Computed values

1. C4Sc3Ta (Pm-3m, no. 221): r2SCAN energy of formation -0.54 eV/atom
2. Na2Pd2In3 (P-3m1), no spin: r2SCAN+rVV10 energy of formation -0.31 eV/atom
3. Ag3F8Na5 (R-3m, no. 166): r2SCAN energy of formation -2.26 eV/atom
4. F4Fe2SrTe (C2, no. 5): r2SCAN+U energy of formation -2.40 eV/atom